First-principles data

Crystal, Symmetry, System, Theory, Remark, Result
wurtzite AlN, P63mc, "point defect Co_Al, charge +1, spin 5/2, about C3v symmetry, nucleus: N with 1 Co at 1.90 Å and 3 Al at 1.92 Å, 1.9 Å from the atom with the most spin, mean of 4 alike", r2SCAN on HSE06 geometries, -, CQ(¹⁴N) 0.87 MHz; Voronoi spin population of the atom 0.375 electrons
β-Si3N4, P63/m, "Tc on Si's site, charge 0, spin 1/2, about Cs symmetry, nucleus: N with 2 Si at 1.70 to 1.72 Å and 1 Tc at 1.87 Å, 1.87 Å from the atom with the most spin", r2SCAN on HSE06 geometries, -, CQ(¹⁴N) 0.82 MHz; Voronoi spin population of the atom 0.003 electrons
BN, F-43m, "Si on B's site next to a vacancy of N, charge -1, spin 1/2, about C1 symmetry, nucleus: N with 4 B at 1.55 to 1.58 Å, 1.55 Å from the atom with the most spin", r2SCAN on HSE06 geometries, "the sign means little, as η is near 1", CQ(¹⁴N) -0.29 MHz
wurtzite GaN, P63mc, "Mg_Ga-Mn_Ga pair, charge +1, spin 1, about Cs symmetry, nucleus: N with 1 Mn at 1.76 Å, 2 Ga at 2.02 Å and 1 Mg at 2.14 Å, 1.76 Å from the atom with the most spin", HSE06, "the sign means little, as η is near 1", CQ(¹⁴N) 1.54 MHz; electric field gradient asymmetry parameter 0.93